formula	symmetry	case	theory	theoretical direct band gap [eV]
CsLuS2	P6_3/mmc	(0001)-plane biaxial strain: -1.5%	TPSS	2.845